TlLaCd3Se5 (P3m1) was studied in DD-r2SCANH with spin-orbit coupling, where its calculated electronic band gap equals 1.68 eV.